Simulation summary

Q: What does PBEsol give for a neutral As-site vacancy (site 3 of 3) in lanthanum nickel gold arsenide La2Ni3AuAs4 (P-4m2) (40-atom supercell, elemental reference states)?
A: The E_form is 1.32 eV.

Task: estimate the PET-OMAD-S (machine-learned potential) result for a neutral Pt-site vacancy in Sr-Pt-Ga compound SrPtGa6 (P4/mmm) (32-atom supercell, elemental reference states).
Answer: E_form 2.46 eV

Q: What does r2SCAN+rVV10 give for a neutral Sc-on-Zn antisite in scandium zinc chromium oxide ScZnCrO4 (Imma) (28-atom supercell, elemental reference states)?
A: The E_form is -2.80 eV.

Task: estimate the r2SCAN result for a neutral interstitial Ar atom in Ti8CN4 (R-3m) (26-atom supercell, elemental reference states) (remark: doubtful).
Answer: E_form 7.68 eV

Task: estimate the r2SCAN+SOC result for a neutral Au-on-Zr antisite (11-fold site) in Zr-Au-Bi compound Zr6AuBi2 (P31m) (27-atom supercell, elemental reference states) (remark: doubtful: it includes the strain energy of another functional's geometry).
Answer: E_form 1.43 eV

Q: What does vdW-DF2 give for a neutral Si-on-Ge antisite (site 2 of 4) in ordered Sn0.125Ge0.75Si0.125 (Amm2) (32-atom supercell, elemental reference states) (remark: doubtful: it includes the strain energy of another functional's geometry)?
A: The E_form is -0.09 eV.

Q: What does mBEEF give for a neutral Se-site vacancy in ordered Mg0.25Cd0.5Zn0.25Se (P-42m) (32-atom supercell, elemental reference states) (remark: doubtful: it includes the strain energy of another functional's geometry)?
A: The E_form is 2.98 eV.

Q: What does HSE06 give for a neutral N-site vacancy (site 2 of 4) in tantalum niobium nitride TaNb2N3 (P-3m1) (48-atom supercell, elemental reference states) (remark: doubtful: it includes the strain energy of another functional's geometry)?
A: The E_form is 3.17 eV.

Q: What does optB88-vdW give for a neutral Pt-on-Ca antisite in Sr-Ca-Pt-Pd compound SrCa2Pt8Pd (C2/m) (36-atom supercell, elemental reference states) (remark: doubtful: it includes the strain energy of another functional's geometry)?
A: The E_form is 3.36 eV.

Task: estimate the r2SCAN+SOC result for a neutral Zr-on-Hf antisite (site 1 of 2) in hafnium zirconium carbide Hf4Zr3C7 (R-3m) (42-atom supercell, elemental reference states) (remark: doubtful: it includes the strain energy of another functional's geometry).
Answer: E_form 0.16 eV

Task: estimate the r2SCAN result for a neutral P-site vacancy (site 5 of 7) in indium gallium aluminum phosphide InGaAl5P7 (R3m) (42-atom supercell, elemental reference states).
Answer: E_form 4.51 eV

Task: estimate the PBEsol result for a neutral Ga-on-Zn antisite (site 1 of 3) in strontium zinc gallium germanide Sr2Zn4Ga3Ge (C222) (30-atom supercell, elemental reference states).
Answer: E_form -0.35 eV